Sc<sub>4</sub>IrIn<sub>3</sub> (P4/mmm, No. 123); r²SCAN; incompressibility 83 GPa